* As2 Os3 in P-3m1: r2SCAN mean density of states in a window of roughly ±0.2 eV centred on EF 0.667 states/eV per atom, arithmetic mean of the Voigt and Reuss shear moduli 73.72 GPa, Hill-averaged Young's modulus 200.6 GPa, single-crystal elastic constant C11 373.2 GPa, single-crystal elastic constant C12 232.1 GPa, single-crystal elastic constant C13 182.0 GPa
* Ag1 Mn1 O2 in C2/m, (100) in-plane biaxial strain of +2%, no out-of-plane cell relaxation: PBEsol (remark: not the ground state) mean density of states in a window of roughly ±0.2 eV centred on EF 0.167 states/eV per atom, mean carrier speed at the Fermi energy 2.231 10⁵ m/s, DOS spin polarization near EF 50.35 %, largest local spin magnetic moment μ_spin 3.353 Bohr magnetons, E_strain 11.26 meV per atom, mean in-plane stress σ∥ (positive = tensile) 7.112 GPa
* Al1 Pd2 V1 in Fm-3m: AM05 (remark: not the ground state) mean density of states in a window of roughly ±0.2 eV centred on EF 1.247 states/eV per atom, mean carrier speed at the Fermi energy 2.196 10⁵ m/s, DOS spin polarization near EF 49.46 %, single-crystal elastic constant C11 175.0 GPa, single-crystal elastic constant C12 177.5 GPa, single-crystal elastic constant C44 95.59 GPa
* ZrIrCoAl in F-43m: PBEsol mean density of states in a window of roughly ±0.2 eV centred on EF 0.373 states/eV per atom, mean carrier speed at the Fermi energy 3.738 10⁵ m/s, DOS spin polarization near EF 61.94 %, largest local spin magnetic moment μ_spin 0.952 Bohr magnetons
* Ge1 Li1 P2 in I-42d: r2SCAN+SOC mean density of states in a window of roughly ±0.2 eV centred on EF 0.721 states/eV per atom
* ScHf2B6 in P6/mmm: LDA mean density of states in a window of roughly ±0.2 eV centred on EF 0.151 states/eV per atom
* W in Pm-3n, -2.4% biaxial strain in the (110) plane: LDA mean density of states in a window of roughly ±0.2 eV centred on EF 0.333 states/eV per atom, E_strain 31.25 meV per atom, mean in-plane stress σ∥ (positive = tensile) -13.65 GPa
* CuInSi2O6 in R32: OFR2 mean density of states in a window of roughly ±0.2 eV centred on EF 0.427 states/eV per atom
* S1 Se2 Sn2 Te1 in P3m1: HSE06 mean density of states in a window of roughly ±0.2 eV centred on EF 0.131 states/eV per atom
* Al1 B1 Ga3 Sb5 in R3m: HSE06 mean density of states in a window of roughly ±0.2 eV centred on EF 0.024 states/eV per atom
* Co6 Mo1 Ta1 in P-6m2, lattice fixed to that of TaMoRh6: PBEsol mean density of states in a window of roughly ±0.2 eV centred on EF 1.004 states/eV per atom, DOS spin polarization near EF -49.59 %, largest local spin magnetic moment μ_spin 0.685 Bohr magnetons
* Ir4 Pd1 Pt3 in I4/mmm: r2SCAN+rVV10 mean density of states in a window of roughly ±0.2 eV centred on EF 1.265 states/eV per atom
* O1 Sc6 in P-31m, pressure: 0.5 GPa: SCAN+rVV10 mean density of states in a window of roughly ±0.2 eV centred on EF 1.420 states/eV per atom
* La2PtAg in P4/mmm: HISS mean density of states in a window of roughly ±0.2 eV centred on EF 0.817 states/eV per atom, mean carrier speed at the Fermi energy 5.448 10⁵ m/s
* Co3 Mn4 Ni1 in Im-3m: r2SCAN mean density of states in a window of roughly ±0.2 eV centred on EF 0.625 states/eV per atom, DOS spin polarization near EF 81.50 %, largest local spin magnetic moment μ_spin 3.289 Bohr magnetons
* Zr2SSeTe2 in P3m1: vdW-DF-cx mean density of states in a window of roughly ±0.2 eV centred on EF 0.223 states/eV per atom
* Al3 V1 Zr2 in R-3m: LDA mean density of states in a window of roughly ±0.2 eV centred on EF 1.049 states/eV per atom, largest local spin magnetic moment μ_spin 0.000 Bohr magnetons, DOS spin polarization near EF -3.79 %
* BaAl2 in Fd-3m: HSE06 mean density of states in a window of roughly ±0.2 eV centred on EF 0.408 states/eV per atom
* La1 Mg1 in Cmcm, lattice fixed to that of LaIn: PBEsol mean density of states in a window of roughly ±0.2 eV centred on EF 2.102 states/eV per atom, mean carrier speed at the Fermi energy 1.988 10⁵ m/s, intraband plasma frequency ωp (isotropic average) 3.111 eV, direction-averaged ρλ 12.50 10⁻¹⁶ Ω m²
* C1 Hf3 N3 Zr1 in I4mm, lattice fixed to that of Hf3TiCN3: PBEsol mean density of states in a window of roughly ±0.2 eV centred on EF 0.257 states/eV per atom
* MnInNO in Pmc21: PBEsol (remark: not the ground state) mean density of states in a window of roughly ±0.2 eV centred on EF 0.177 states/eV per atom, DOS spin polarization near EF 55.79 %, largest local spin magnetic moment μ_spin 3.877 Bohr magnetons
* Au1 Ni2 Sn2 in P3m1, pressure: 9 GPa: HSE12 mean density of states in a window of roughly ±0.2 eV centred on EF 0.253 states/eV per atom
* ZrTiRu in I4mm: HSE06 mean density of states in a window of roughly ±0.2 eV centred on EF 0.716 states/eV per atom, mean carrier speed at the Fermi energy 3.750 10⁵ m/s
* Ge1 Ir1 Pt1 Si1 in Pmc2_1: r2SCAN mean density of states in a window of roughly ±0.2 eV centred on EF 0.132 states/eV per atom
* In1 Li3 in Fm-3m, pressure: 3 GPa: HSEsol mean density of states in a window of roughly ±0.2 eV centred on EF 0.319 states/eV per atom, mean carrier speed at the Fermi energy 10.22 10⁵ m/s
* Al1 La2 Ni2 in Immm: r2SCAN+rVV10 mean density of states in a window of roughly ±0.2 eV centred on EF 0.739 states/eV per atom
* C1 Cr3 in Immm: PBEsol mean density of states in a window of roughly ±0.2 eV centred on EF 1.035 states/eV per atom, mean carrier speed at the Fermi energy 2.802 10⁵ m/s
* Nb3 W5 in P4/mmm: LDA mean density of states in a window of roughly ±0.2 eV centred on EF 0.495 states/eV per atom
* Ag1 Ga1 Ti1 Zn1 in P4mm: PBEsol mean density of states in a window of roughly ±0.2 eV centred on EF 0.435 states/eV per atom, mean carrier speed at the Fermi energy 4.600 10⁵ m/s, arithmetic mean of the Voigt and Reuss shear moduli 47.57 GPa, Hill-averaged Young's modulus 126.0 GPa, single-crystal elastic constant C11 183.0 GPa, single-crystal elastic constant C12 73.91 GPa
* Ba1 Y1 in P-6m2: PBEsol mean density of states in a window of roughly ±0.2 eV centred on EF 1.686 states/eV per atom, mean carrier speed at the Fermi energy 2.278 10⁵ m/s, intraband plasma frequency ωp (isotropic average) 3.059 eV, basal-plane Drude plasma energy ħω_p 3.262 eV, Drude plasma frequency for light polarized along c 2.605 eV, direction-averaged ρλ 15.19 10⁻¹⁶ Ω m²
* Co3 Se4 V1 in P-43m: r2SCAN mean density of states in a window of roughly ±0.2 eV centred on EF 0.630 states/eV per atom
* Co1 Ni5 Pt1 Ru1 in P4/mmm: LDA mean density of states in a window of roughly ±0.2 eV centred on EF 1.652 states/eV per atom, DOS spin polarization near EF -12.99 %, largest local spin magnetic moment μ_spin 1.616 Bohr magnetons